crystal	symmetry	method	remark	formation energy from the elements [eV per atom]
Hf2IClBr4	Pm, no. 6	r2SCAN+D3(BJ)	-	-1.68
Cu3NbTi4	P4/mmm, no. 123	DFT-r2SCAN	doubtful	-0.05
Al5MoTi2	Pmmm, no. 47	DFT-HSE06	-	-0.39
NbPt	P4/mmm	MS2	-	-0.70
CaZn3SSe3	P3m1	SCAN+rVV10	doubtful: the cell isn't fully relaxed	-1.02
Cd6SeTe5	R3	DFT-PBEsol	-	-0.41
Pb4GeS3Se2	I4mm, no. 107	PBEsol+SOC	doubtful: it includes the strain energy of another functional's geometry	-0.41
Ba2GeTe4	P21/m, no. 11	PET-OMat-S (machine-learned potential)	-	-1.04